First-principles data

## α-cristobalite SiO2(101) with 4.9 single silanols per nm², reaction O-WCl4* + H2O2 → O-WCl3(OOH)* + HCl (co-reactant's ligand exchange; following O-H* + WCl5 → O-WCl4* + HCl; the grafted W is bonded to one O and one OH of the surface), 1.63 nm² cell
transition-state theory on HSE06-D3(BJ)//r²SCAN+rVV10 results
remark: r2SCAN+rVV10 missed its lab check on barriers; a lower path may exist; the saddle may be that of another motion
base-10 logarithm of the per-site rate (s⁻¹, per free site) of barrier crossing from the gas at 1 Torr and 300 °C: 3.0
base-10 logarithm of the per-site rate (s⁻¹, per free site) of barrier crossing from the gas at 1 Torr and 400 °C: 3.0
log10 of the rate coefficient in s⁻¹ for crossing the barrier out of the adsorbed state at 100 °C: -0.8
log10 of the rate coefficient in s⁻¹ for crossing the barrier out of the adsorbed state at 200 °C: 2.3
log10 of the rate coefficient in s⁻¹ for crossing the barrier out of the adsorbed state at 300 °C: 4.3
log10 of the rate coefficient in s⁻¹ for crossing the barrier out of the adsorbed state at 400 °C: 5.8

## mixed SH- and H-terminated Ge(100)-(2×1), one of each on every dimer, SH all on one side of the dimer row, reaction S-H* + InMe3 → S-InMe2* + CH4 (first ligand exchange), surface supercell of 1.28 nm²
transition-state theory on rev-vdW-DF2//r²SCAN+rVV10 results
remark: r2SCAN+rVV10 missed its lab check on barriers
base-10 logarithm of the per-site rate (s⁻¹, per free site) of barrier crossing from the gas at 1 Torr and 100 °C: -0.5
base-10 logarithm of the per-site rate (s⁻¹, per free site) of barrier crossing from the gas at 1 Torr and 200 °C: -0.5
base-10 logarithm of the per-site rate (s⁻¹, per free site) of barrier crossing from the gas at 1 Torr and 300 °C: -0.5
base-10 logarithm of the per-site rate (s⁻¹, per free site) of barrier crossing from the gas at 1 Torr and 400 °C: -0.5
log10 of the rate coefficient in s⁻¹ for crossing the barrier out of the adsorbed state at 100 °C: 5.3
log10 of the rate coefficient in s⁻¹ for crossing the barrier out of the adsorbed state at 200 °C: 6.9